We ran DFT-r2SCAN on hexagonal GeMnNi and found that its density is 7.92 g/cm³, its cohesion energy is 4.21 eV per atom and its Fermi-level density of states is 0.466 per eV per atom.